First-principles data

According to PBEsol ΔSCF on r2SCAN+rVV10 geometries, a surface Ga atom (bonded to 5 O, and to C of the adsorbate; 1.6 Å below the adsorbate-free surface's top heavy atom) beside the adsorbed product of the step O-GaMe2* → O-Ga(CH2)* + CH4 (earlier: GaMe3 binds at O-H and loses Me as CH4) on hydroxylated β-Ga2O3(010), with 5.8 terminal OH and 5.8 bridging OH per nm² (coverage 0.73 per nm²) (remark: its lab check passed, but had no case like this; the product may have lower forms) has a gallium 2p3/2 core-electron binding energy shift (ΔCEBE) from the same level in the substrate of -0.29 eV.